{"compound": "Se7O6F30", "space_group": "R-3", "method": "DD-r²SCANH", "calculated electronic band gap [eV]": 6.69}
{"compound": "MgZnLa2In2", "space_group": "C2/m", "method": "r²SCAN+SOC", "calculated electronic band gap [eV]": 0.00}
{"compound": "UAgSi", "space_group": "P63/mmc", "method": "DFT-r2SCAN", "calculated electronic band gap [eV]": 0.00}
{"compound": "Ni2AuZn", "space_group": "P4/mmm", "method": "PBEsol+DMFT", "calculated electronic band gap [eV]": 0.00}
{"compound": "Co5Ag3", "space_group": "P3m1", "system": "ferromagnetic configuration", "method": "vdW-DF", "calculated electronic band gap [eV]": 0.00}
{"compound": "Co6Pd2FeNi", "space_group": "Amm2", "method": "PBEsol+DMFT", "calculated electronic band gap [eV]": 0.00}
{"compound": "ZrCoGe2", "space_group": "P4/nmm", "method": "DFT-PBEsol", "calculated electronic band gap [eV]": 0.00}
{"compound": "Sr2ScAuO6", "space_group": "Fm-3m", "method": "DFT-r2SCAN", "calculated electronic band gap [eV]": 1.89}